1. Cs2NaNbSe4 (space group Fddd): r2SCAN+rVV10 with independent particles and HSE06's gap, at 589 nm birefringence Δn at 589 nm for a photon energy below the direct gap 0.017, index of refraction at λ = 589 nm (if hν is below the direct bandgap) 2.25
2. CaSi2O5 (space group Pbam): r2SCAN with independent particles and HSE06's gap, at 589 nm birefringence Δn at 589 nm for a photon energy below the direct gap 0.032, index of refraction at λ = 589 nm (if hν is below the direct bandgap) 1.77
3. BGGS (BaGa2GeS6) (space group P1): r2SCAN with independent particles and HSE06's gap, at 589 nm birefringence Δn at 589 nm for a photon energy below the direct gap 0.061, index of refraction at λ = 589 nm (if hν is below the direct bandgap) 2.41
4. Zn5SeS4 (space group I-4): r2SCAN with independent particles and HSE06's gap, at 589 nm birefringence Δn at 589 nm for a photon energy below the direct gap 0.001, index of refraction at λ = 589 nm (if hν is below the direct bandgap) 2.42
5. lithium aluminum telluride (LiAlTe2) (space group I-42d): r2SCAN with independent particles and HSE06's gap, at 589 nm birefringence Δn at 589 nm for a photon energy below the direct gap 0.025, index of refraction at λ = 589 nm (if hν is below the direct bandgap) 2.56